First-principles data

Within r2SCAN, Pd2IrY8 in C2/m is found to have an Y 4d partial density of states at the Fermi level per eV per Y atom of 0.90, an Ir 5d partial density of states at the Fermi level per eV per Ir atom of 0.19 and a Pd 4d partial density of states at the Fermi level per eV per Pd atom of 0.17.
Within r2SCAN, GaNb2 in I4/mcm is found to have a Nb 4d partial density of states at the Fermi level per eV per Nb atom of 0.70, a Ga 4s partial density of states at the Fermi level per eV per Ga atom of 0.007 and a Ga 4p partial density of states at the Fermi level per eV per Ga atom of 0.096.
ScTi2W in P4/mmm was studied in r2SCAN, where its Sc 3d partial density of states at the Fermi level per eV per Sc atom equals 0.66, its Ti 3d partial density of states at the Fermi level per eV per Ti atom equals 0.81 and its W 5d partial density of states at the Fermi level per eV per W atom equals 0.70.
Within r2SCAN, Rh2La3 in P-3m1 is found to have a La 5d partial density of states at the Fermi level per eV per La atom of 0.86, a La 4f partial density of states at the Fermi level per eV per La atom of 0.074 and a Rh 4d partial density of states at the Fermi level per eV per Rh atom of 0.14.